{"compound": "TaWSe4", "system": "nanosheet, uniaxially strained by +2.4% along a shortest lattice vector", "method": "MACE-MPA-0 (machine-learned potential)", "energy relative to the unstrained cell [meV/atom]": 4.646, "uniaxial stress, positive in tension [N/m]": 1.903}
{"compound": "rhombohedral GeSi4C4Sn", "space_group": "R3m, no. 160", "system": "+1.6% biaxial strain parallel to (0001), zero out-of-plane strain", "method": "PBE", "remark": "doubtful", "energy relative to the unstrained cell [meV/atom]": 7.340}
{"compound": "SnSi5Ge6", "space_group": "C2", "system": "+3% uniaxial strain along [010]", "method": "PBEsol", "energy relative to the unstrained cell [meV/atom]": 6.211, "uniaxial stress, positive in tension [GPa]": 3.049}
{"compound": "trigonal PdInSn2", "space_group": "P-3m1, no. 164", "system": "+2.4% biaxial strain parallel to (10-10), zero out-of-plane strain", "method": "PET-OMat-S (machine-learned potential)", "energy relative to the unstrained cell [meV/atom]": 9.820, "mean in-plane stress, positive in tension [GPa]": 2.396}
{"compound": "trigonal PbZnSSe", "space_group": "P3m1, no. 156", "system": "uniaxial strain ∥ [1-100]: -0.75%", "method": "MACE-MPA-0+D3(BJ) (machine-learned potential)", "energy relative to the unstrained cell [meV/atom]": 0.161, "uniaxial stress, positive in tension [GPa]": -0.276}
{"compound": "Heusler TiFe2Sn", "system": "+1% biaxial strain parallel to (001), zero out-of-plane strain", "method": "PBE", "energy relative to the unstrained cell [meV/atom]": 3.522, "mean in-plane stress, positive in tension [GPa]": 4.226}
{"compound": "hexagonal MgZnO2", "space_group": "P-6m2, no. 187", "system": "uniaxial strain ∥ [0001]: +1.6%", "method": "PET-OMAD-S (machine-learned potential)", "energy relative to the unstrained cell [meV/atom]": 1.389, "uniaxial stress, positive in tension [GPa]": 2.416}
{"compound": "monoclinic Ti2PtNiSi4", "space_group": "Pm, no. 6", "system": "+1.6% (001) biaxial strain", "method": "MACE-MPA-0 (machine-learned potential)", "energy relative to the unstrained cell [meV/atom]": 2.061, "mean in-plane stress, positive in tension [GPa]": 1.398}
{"compound": "CoAl3", "space_group": "P4/mmm", "system": "+2.4% uniaxial strain along [100]", "method": "PET-OMat-S (machine-learned potential)", "energy relative to the unstrained cell [meV/atom]": 4.316, "uniaxial stress, positive in tension [GPa]": 3.878}
{"compound": "tetragonal Ba2ZrTiO6", "space_group": "P4/mmm, no. 123", "system": "uniaxial strain ∥ [001]: +4.5%", "method": "LDA", "energy relative to the unstrained cell [meV/atom]": 12.87, "uniaxial stress, positive in tension [GPa]": 5.359}
{"compound": "monoclinic Fe2Pt3Ni", "space_group": "P2/m, no. 10", "system": "shear strain of +4.5% between the [001] and [010] directions", "method": "EAM (force field)", "energy relative to the unstrained cell [meV/atom]": 4.489, "shear stress [GPa]": 2.508}
{"compound": "tetragonal BaTiO3", "space_group": "P4mm", "system": "+2% uniaxial strain along [100]", "method": "PBEsol", "energy relative to the unstrained cell [meV/atom]": 3.540, "uniaxial stress, positive in tension [GPa]": 4.407}
{"compound": "tetragonal MgHg4S5", "space_group": "I-4, no. 82", "system": "uniaxial strain ∥ [110]: +1.5%", "method": "PET-MAD-S 1.6+D3(BJ) (machine-learned potential)", "energy relative to the unstrained cell [meV/atom]": 0.393, "uniaxial stress, positive in tension [GPa]": 0.384}
{"compound": "HfZrSe2Te2", "system": "nanosheet, biaxially strained in plane by +2.4%", "method": "PBE", "energy relative to the unstrained cell [meV/atom]": 8.531, "mean in-plane stress, positive in tension [N/m]": 1.290}
{"compound": "trigonal Sn4Ge7Si", "space_group": "P3m1, no. 156", "system": "-0.8% (0001) biaxial strain", "method": "GFN1-xTB (tight binding)", "energy relative to the unstrained cell [meV/atom]": 1.162, "mean in-plane stress, positive in tension [GPa]": -0.821}
{"compound": "TlAlSSe", "space_group": "R3m", "system": "+1.5% biaxial strain in the (0001) plane", "method": "optB88-vdW", "energy relative to the unstrained cell [meV/atom]": 3.689, "mean in-plane stress, positive in tension [GPa]": 1.638}